Calculated properties

With r²SCAN, we obtain for ZrTiZn4 (space group Pmmm) a Drude plasma frequency of 3.55 eV, a √⟨v_F²⟩ of 3.49 ×10⁵ m/s, an interconnect figure of merit ρλ of 14.3 ×10⁻¹⁶ Ω m², a minimum plasma frequency of 2.06 eV, a maximum plasma energy ħω_p of 5.39 eV and a ρλ along the most favorable axis of 6.34 ×10⁻¹⁶ Ω m².